{"formula": "BaFeTeO6", "sg": "P312", "xc": "r²SCAN+U", "magnetization M [Bohr magnetons per atom]": 0.44}
{"formula": "UBC", "sg": "Cmcm", "xc": "r2SCAN meta-GGA", "magnetization M [Bohr magnetons per atom]": 0.00}
{"formula": "BaMoO3", "sg": "P4/mmm", "xc": "r²SCAN+U", "magnetization M [Bohr magnetons per atom]": 0.00}
{"formula": "Sr5V3O12(O2)", "sg": "P6_3/m", "xc": "r2SCAN meta-GGA", "magnetization M [Bohr magnetons per atom]": 0.05}
{"formula": "V2Cr2C3", "sg": "C2/m", "xc": "r2SCAN meta-GGA", "magnetization M [Bohr magnetons per atom]": 0.00}
{"formula": "SrMn3(CO3)4", "sg": "R32", "xc": "r²SCAN+U", "magnetization M [Bohr magnetons per atom]": 0.00}
{"formula": "Ba4Mn3HfO12", "sg": "R-3m", "xc": "r²SCAN+U", "magnetization M [Bohr magnetons per atom]": 0.00}
{"formula": "VP2O7", "sg": "P2_1", "xc": "r²SCAN+U", "magnetization M [Bohr magnetons per atom]": 0.10}
{"formula": "CaMn2PN", "sg": "Cmcm", "xc": "r2SCAN meta-GGA", "magnetization M [Bohr magnetons per atom]": 0.00}
{"formula": "KCu2H3S2O10", "sg": "C2/m", "xc": "r2SCAN meta-GGA", "magnetization M [Bohr magnetons per atom]": 0.00}
{"formula": "PtGaO4", "sg": "I4_1md", "xc": "r2SCAN meta-GGA", "magnetization M [Bohr magnetons per atom]": 0.17}
{"formula": "BaCr5S8", "sg": "C2/m", "xc": "r2SCAN meta-GGA", "magnetization M [Bohr magnetons per atom]": 0.00}
{"formula": "Nb4O5", "sg": "P4_2/nmc", "xc": "r2SCAN meta-GGA", "magnetization M [Bohr magnetons per atom]": 0.00}
{"formula": "CuCrTeO6", "sg": "P4_2nm", "xc": "r2SCAN meta-GGA", "magnetization M [Bohr magnetons per atom]": 0.11}
{"formula": "Sr4AlRuO8", "sg": "Cmmm", "xc": "r2SCAN meta-GGA", "magnetization M [Bohr magnetons per atom]": 0.00}
{"formula": "Mn3PS8", "sg": "R-3m", "xc": "r²SCAN+rVV10", "magnetization M [Bohr magnetons per atom]": 0.00}
{"formula": "CaV5O7", "sg": "P2_1/c", "xc": "r²SCAN+U", "magnetization M [Bohr magnetons per atom]": 0.00}
{"formula": "Mn2FeO5", "sg": "Cmcm", "xc": "r²SCAN+U", "magnetization M [Bohr magnetons per atom]": 0.25}
{"formula": "W(PO4)F", "sg": "C2/c", "xc": "r²SCAN+U", "magnetization M [Bohr magnetons per atom]": 0.00}
{"formula": "Ba3Rh2ZrO9", "sg": "P6_3/mmc", "xc": "r2SCAN meta-GGA", "magnetization M [Bohr magnetons per atom]": 0.13}
{"formula": "NiV3S6", "sg": "P-1", "xc": "r2SCAN meta-GGA", "magnetization M [Bohr magnetons per atom]": 0.30}
{"formula": "Ag2NiPdO4", "sg": "P2/m", "xc": "r²SCAN+U", "magnetization M [Bohr magnetons per atom]": 0.00}
{"formula": "double perovskite LiLa2MoO6", "xc": "r²SCAN+U", "magnetization M [Bohr magnetons per atom]": 0.10}
{"formula": "Na3VF6", "sg": "P21/c", "xc": "r²SCAN+U", "magnetization M [Bohr magnetons per atom]": 0.20}